Calculated properties

- SiO2 on Si0.75Ge0.25(110) with the in-plane lattice parameter of the Si0.75Ge0.25 fixed to that of Si, Si dangling bond (backed by three Si, a centre of the Pb family) with Sb in place of the Si near the interface, 0.8 Å into the Si0.75Ge0.25 from interface 2: r2SCAN (remark: one site in one model; not checked against measurements) passivation reaction energy (negative if exothermic) exchanging atoms with rhombohedral Sb and Si (Fermi level at mid-gap of Si0.75Ge0.25) -0.70 eV